First-principles data

formula	space group	system	theory	remark	result
bare Au(111) surface	-	ordered monolayer of the carboxylic acid C5H10O2 (R-COOH → RCOO* + ½ H2, R = butyl), 4.58 molecules per nm², 1 per cell	rev-vdW-DF2	not checked against measurements; without the herringbone reconstruction	energy of reaction per attached molecule starting from the unfunctionalised substrate and the gas (negative if downhill) 0.00 eV; area-normalised energy of reaction between the uncoated substrate and the vapour (negative when exothermic) 0.0 eV/nm²; work function of the surface without the monolayer 5.44 eV
gaseous ZnH(NEt2)	-	name: (diethylamido)hydridozinc	binary-encounter-Bethe (BEB) theory on Hartree-Fock orbitals with an ωB97M-V threshold	not checked against measurements	50 eV total electron ionisation (EI) cross-section 15.0 Å²; 70 eV total electron ionisation (EI) cross-section 16.1 Å²; 100 eV total electron ionisation (EI) cross-section 15.8 Å²; 200 eV total electron ionisation (EI) cross-section 12.9 Å²; 500 eV total electron ionisation (EI) cross-section 7.88 Å²; 1000 eV total electron ionisation (EI) cross-section 4.90 Å²
gaseous Al(AsH3)⁻	-	triplet, anion of: (arsine)aluminium	B2GP-PLYP-D3(BJ)//ωB97X-D3(BJ)	the singlet is spin-contaminated, so the true gap is probably about twice this	triplet-to-singlet electronic energy change 0.12 eV
wurtzite AlN with B on 4.17% of the cation sites	-	(0001) film at -2% biaxial strain, one quasi-random Al46B2N48 cell	r2SCAN+rVV10	this method missed its lab check	optical dielectric constant normal to the c-axis 4.18; optical dielectric constant along the c-axis 4.42
single Al adatom on Al(111) with a 3:1 Al:Si mixed surface layer	-	-	transition-state theory on RPBE with r2SCAN+rVV10's prefactor	not checked against measurements; the added element's arrangement is assumed; the prefactor is assumed, and may be tenfold off	surface exchange rate per path for the adatom at 25 °C 1.6e+06 s⁻¹; surface exchange rate per path for the adatom at 100 °C 3e+07 s⁻¹; surface exchange rate per path for the adatom at 250 °C 8.4e+08 s⁻¹; surface exchange rate per path for the adatom at 400 °C 5.3e+09 s⁻¹
ordered Hf0.5Zr0.5O2	Pc, No. 7	Mg_Hf, net spin 0 μB at charge 0 and 1 μB at charge -1	DD-r2SCAN	the same atoms are lower as another defect; one charge is never the lowest (negative U)	offset ΔQ of the potential energy curve minima for charge states 0 and -1 5.58 amu^½ Å; maximum atomic displacement between charge states 0 and -1 0.96 angstrom
an isolated pair of neutral C and Ba atoms	-	lowest electronic state found, spin-unrestricted	scalar-relativistic MP2	unlike r2SCAN's	2M_S at R = 0.15 Å 0.00; 2M_S at R = 0.2 Å 0.00; 2M_S at R = 0.25 Å 0.00
gas-phase reaction SiMe3Cl → SiMe3 + Cl	-	-	a collision-limit estimate on r2SCAN-D4//PBE0-D3(BJ)	not checked against measurements	maximum possible log10 k∞ at 200 °C, k∞ in s⁻¹ -35.9; maximum possible log10 k∞ at 300 °C, k∞ in s⁻¹ -26.7; maximum possible log10 k∞ at 400 °C, k∞ in s⁻¹ -20.2
amorphous Al2O3 surface with F at an areal density of 7.2 atoms/nm²	-	C atom (bonded to 3 H and C; one of 4 alike) of intact adsorbed SiH3(NiPr2), coverage 0.90 per nm²	r2SCAN ΔSCF on r2SCAN+rVV10 geometries	its lab check passed, but had no case like this; one small patch, and a learned potential made the glass; the surface is metastable, as it has a lower form; a bond of the surface opens	C 1s core-electron binding energy (CEBE) from the adsorbate-free substrate's vacuum level on a scale anchored to one measured line 291.19 eV
formation of Mo(NH)F2* and HF* from Mo(NH)F3* and H* on the (001) facet of β-Mo2N terminated by both molybdenum and nitrogen	-	-	r2SCAN+rVV10//rev-vdW-DF2	this method puts whole depositions too far uphill	surface reaction energy ΔE, each adsorbate in its own cell 2.01 eV
heavily P-doped 4H-SiC (P6_3mc) with 2.78% substitution on the C sublattice (1.3×10²¹ cm⁻³)	-	periodic array of neutral dopants, site beside 4 Si (hexagonal), at the undoped r2SCAN lattice, site symmetry 3m, no spin-orbit coupling	LAK on r2SCAN geometries	not checked against measurements; another form is close in energy, and other methods may prefer it	Fermi level position above the conduction band edge of the undoped host in the rigid-band approximation (RBA) at the same electron count 0.370 eV; density of states at the Fermi energy for a rigid-band model of the pristine host with equal electron density 7.9e+21 per eV per cm³
P21/c-phase HfO2 doped with tantalum (12.5% of cation sites), charge-balanced by cation vacancies (3.12% of cation sites)	-	stress-free, one quasi-random Hf27Ta4O64 cell	DFT (r2SCAN)	-	tr(ε^S)/3 (static, relative) 18.5; lowest principal clamped static permittivity ε^S 15.3; intermediate principal static dielectric constant (strain-clamped) 19.4; largest principal static dielectric constant at fixed strain 20.9
clean W(110) surface	-	isopropoxodimethylaluminium adsorbed on a full inhibitor layer of butanethiol (bound by BuSH → C4H9* + S* + ½ H2; 2.7 per nm²), less one molecule per cell,, 1.48 nm² cell, gas at 10 Pa	transition-state theory on rev-vdW-DF2//r2SCAN+rVV10	not checked against measurements; with estimated vibrations	log10 θ_mol,eq (fractional, non-reactive) at 250 °C 0.0
surface reaction RhF6(ads) + AlCl2(ads) → RhF5(ads) + AlCl2F(ads) on Al/Rh-terminated RhAl(110)	-	-	RPBE//rev-vdW-DF2	only an estimate, as no saddle converged; the top lies below the separated reactants or products	transition-state energy relative to the separately adsorbed reactants -1.02 eV
loss of one H atom from adsorbed CH3CH to the surface, forming CH2CH* and H*, on Al-terminated Al3Ti(110)	-	-	r2SCAN+rVV10//rev-vdW-DF2	the same calculation in rev-vdW-DF2 missed its lab check	energy barrier for the surface reaction from the adsorbed initial state 1.11 eV
a-InGaZnO4 at a low density of 5.53 g/cm³	-	O atom (bonded to 1 In, 1 Ga and 2 Zn; 3.21 Å from the defect) at an O vacancy holding two H (charge +2; as one H on metal and a hydroxyl; the missing O was bonded to 3 In and 1 Ga; nearest metals Ga at 1.9 Å, In at 2.3 Å, In at 2.4 Å, In at 2.6 Å and In at 3.5 Å)	LAK on r2SCAN geometries	such values missed their lab check; a learned potential made the glass; includes a lasting rearrangement of the glass	C_Q(¹⁷O) 1.61 MHz
OH-terminated α-cristobalite SiO2(101) bearing 4.9 single Si–OH groups per square nanometer	-	B atom (bonded to 3 Cl, and to O of the surface) of intact adsorbed BCl3, coverage 0.61 per nm²	HSE06 ΔSCF on r2SCAN+rVV10 geometries	its lab check passed, but had no case like this	B 1s core-electron binding energy (CEBE) from the adsorbate-free substrate's vacuum level on a scale anchored to one measured line 198.87 eV
Ge2O≡Si• center near the interface of HfO2/SiO2 with Si0.75Ge0.25(001) coherently strained to Si	-	0.4 Å into the Si0.75Ge0.25 from interface 4, the lower (001) face of Si0.75Ge0.25 against SiO2, total charge 0, reaction: Si• + NH3 → Si-NH2 + H	LC-ωPBE	one path at one site in one model; the bonds that change differ from those named; the end was held apart, and is no minimum; the released atom ends up bonded, not free; a doubtful saddle; no saddle lies above both ends; not checked against measurements	reverse activation energy 0.00 eV
the reaction CH2CHCHC* → CHCHCHC* + H* on Ru/Si-terminated CsCl-type RuSi(110)	-	-	harmonic transition-state theory on optB88-vdW//rev-vdW-DF2	the same calculation in rev-vdW-DF2 missed its lab check on barriers	log10(k_1/s⁻¹), forward step, T = 200 °C 3.8; log10(k_1/s⁻¹), forward step, T = 300 °C 5.5; log10(k_1/s⁻¹), forward step, T = 400 °C 6.7; log10 of the reverse rate coefficient in s⁻¹ per surface site at 300 °C, for unit coverages of the reacting species 9.0
gas-phase reaction HfCp2Cl2 + cyclo[OSiH2OSiH2OSiH2] → Hf(OSiH2OSiH2OSiH2Cl)Cp2Cl	-	second reactant: a molecular model of a siloxane ring of three Si; surface modeled: silica	transition-state theory with Eckart tunneling on PW6B95-D3(BJ)//ωB97X-D3(BJ)	not checked against measurements	common logarithm of the high-pressure limiting rate coefficient in cm³ molecule⁻¹ s⁻¹ at 100 °C -27.6; common logarithm of the high-pressure limiting rate coefficient in cm³ molecule⁻¹ s⁻¹ at 200 °C -25.2; common logarithm of the high-pressure limiting rate coefficient in cm³ molecule⁻¹ s⁻¹ at 300 °C -23.6; common logarithm of the high-pressure limiting rate coefficient in cm³ molecule⁻¹ s⁻¹ at 400 °C -22.4
gas-phase electron-impact dissociative ionization e + SnF3(NH2) → SnF3⁺ + NH2 + 2e	-	-	r2SCAN-D4//ωB97X-D3(BJ)	not checked against measurements	thermochemical threshold E_th(0 K) 13.06 eV
aqueous reaction HF + H3FO6Si4 (SMILES F[Si]12O[SiH]3O[SiH](O[SiH](O3)O1)O2) → H4F2O6Si4 (SMILES O[SiH]1O[SiH]2O[SiH](O1)O[Si](F)(F)O2)	-	undissociated molecules at 1 mol/L in pure water, no explicit solvent	ωB97M-V/C-PCM//B3LYP-D4	checked against only a few measurements	reaction Gibbs energy Δ_rG at 25 °C -78.8 kJ mol⁻¹
gaseous (tert-butylimido)tris(ethylmethylamido)tantalum (Ta(NtBu)(NEtMe)3)	-	C atom (bonded to N and 3 C), isolated molecule	r2SCAN+rVV10	-	bonded C–N distance 1.43 angstrom; bond length d(C-C) 1.53 angstrom
4H-SiC	P63mc	B on C's site next to O on C's site, 4H polytype, charge -1, C1 symmetry	PBEsol at r2SCAN's lattice	-	mean O–Si distance (defect O to 2 Si neighbours) 1.679 angstrom; mean B–Si distance (defect B to 4 Si neighbours) 1.952 angstrom
amorphous In-Ga-Zn oxide (In:Ga:Zn = 2:1:1)	-	Ga atom (bonded to 4 O; 3.56 Å from the defect) at an O vacancy (charge +2; the missing O was bonded to 1 In, 1 Ga and 2 Zn; nearest metals Zn at 1.9 Å, In at 2.4 Å, Zn at 2.8 Å, Ga at 2.8 Å and Ga at 3.6 Å)	LAK on r2SCAN geometries	such values missed their lab check; a learned potential made the glass; includes a lasting rearrangement of the glass	NQCC C_Q for Ga-71 -13.8 MHz
amorphous indium zinc oxide with an atomic In:Zn ratio of 5:1	-	In atom (bonded to 4 O; 2.54 Å from the defect) at interstitial H (charge -1; as a hydroxyl; nearest metals Zn at 2.1 Å, In at 2.5 Å, In at 2.5 Å, In at 2.6 Å and In at 3.2 Å)	HSE06 on r2SCAN geometries	such values missed their lab check, which had only other elements; a learned potential made the glass; it may ionize in a larger cell; metals trap two of the electrons, and in HSE06 such forms are almost never as stable as charge +1	QCC C_Q for In-115 -362 MHz
elementary step *IrF6 + *AlH3 → *IrF5 + *AlH3F on the Ir(111) surface	-	-	optB88-vdW//rev-vdW-DF2	this method puts whole depositions too far uphill; a bond is so stretched that an adsorbate may be little more than its pieces	surface reaction energy ΔE, each adsorbate in its own cell -3.00 eV
tetragonal (P42/nmc) ZrO2 with Nb on 12.5% of the cation sites and N on 6.25% of the anion sites	-	stress-free, one quasi-random Zr28Nb4O60N4 cell	hybrid DFT (HSE06)	not checked against measurements; the tetragonal cell is distorted, and is tetragonal only on average	theoretical energy gap (counting any defect levels) 4.4 eV
In-Ga-Zn oxide (amorphous, 1:1:2 metal atomic ratio)	-	Ga atom (neighbours O at 1.87, 1.90, 1.93, 1.97 and 2.18 Å; nearest metal In at 2.94 Å; 2.25 Å from the defect) at interstitial H (charge +1; as a hydroxyl; nearest metals Ga at 2.3 Å, Zn at 2.4 Å, Zn at 2.5 Å, Zn at 2.6 Å and In at 3.1 Å)	DFT (r2SCAN)	not checked against measurements; a learned potential made the glass; without the cell's charged background, about 0.2 eV higher per unit of positive charge; with the core hole its sign may differ	initial-state Ga 1s core-level binding energy shift relative to the Ga average in the defect-free film 0.20 eV; ΔE_B(Ga 1s, initial state) with respect to the same site in the defect-free cell 0.56 eV
monoclinic ZrO2 (P21/c) alloyed with Zn and W at 3.12% and 3.12% of the metal sites, respectively	-	stress-free, one quasi-random Zr30ZnWO64 cell	hybrid DFT (HSE06)	-	tr(ε^S)/3 (static, relative) 20.1; lowest principal clamped static permittivity ε^S 16.8; intermediate principal static dielectric constant (strain-clamped) 20.9; largest principal static dielectric constant at fixed strain 22.7
the gas-phase dissociative ionization e⁻ + SiHClI2 → SiClI2⁺ + H + 2 e⁻	-	-	B2GP-PLYP-D3(BJ)//ωB97X-D3(BJ)	not checked against measurements	thermochemical threshold E_th(0 K) 10.87 eV
5-layer stack of BN in Ab Bc Cb Ba Ac stacking	-	sites lettered from the bottom, anions in capitals	rev-vdW-DF2 with spin-orbit coupling	not checked against measurements	vacuum-aligned CBM at M (top-side vacuum reference) -1.603 eV; contribution of layer 1 from the bottom to the conduction band minimum 2 %; contribution of layer 2 from the bottom to the conduction band minimum 10 %; contribution of layer 3 from the bottom to the conduction band minimum 25 %; contribution of layer 4 from the bottom to the conduction band minimum 33 %; contribution of layer 5 from the bottom to the conduction band minimum 30 %